DFT results

| crystal | space group | case | theory | result |
|---|---|---|---|---|
| Ba₃Sn₂O₇ | I4/mmm | Sn-site Ta (Ta_Sn), on 1 of 4 sublattice sites | r²SCAN | calculated width of the largest electronic gap close to EF 2.712 eV; calculated E_LUMO − E_HOMO 0.000 eV |
| CsAuH₃ | I4/mmm | Cs-site Rb (Rb_Cs), on 1 of 6 sublattice sites | r²SCAN | a 6.366 Å; lattice parameter c 9.037 Å; mean dopant-site bond length (CN = 12) 3.201 Å; relative change in mean atomic volume -2.062 % |
| CsB₂TaO₆ | Pmn2₁ | O-site P (P_O) (site 1 of 4), on 1 of 24 sublattice sites | HSE06 | substitution energy 6.5 eV |
| Nb₅Cu(110) surface | P4/mmm | 4.7 Å thick layer | r²SCAN | electronic density of states near the Fermi level (within about 0.2 eV) 1.229 states/eV per atom |